## gaseous NiF(iPr-amd), name: (N,N'-diisopropylacetamidinato)fluoronickel
B2GP-PLYP-D3(BJ)//ωB97X-D3(BJ) results
remark: the singlet is spin-contaminated, so the true gap may differ much
E(singlet) − E(triplet): 0.53 eV

## gaseous Ru(CO)2(tBu-dad), name: dicarbonyl(1,4-di-tert-butyl-1,4-diazabutadiene)ruthenium
B2GP-PLYP-D3(BJ)//ωB97X-D3(BJ) results
remark: the singlet is spin-contaminated, so the true gap is probably about twice this; a ground state's spin is unsure
E(singlet) − E(triplet): 0.04 eV